- Na3MnTi2Te6 (C2/m): hybrid DFT (HSE06) theoretical band gap 0.60 eV
- tetragonal Pt-Cu-Al compound Pt2CuAl (P4/mmm): DFT (r2SCAN) theoretical band gap 0.00 eV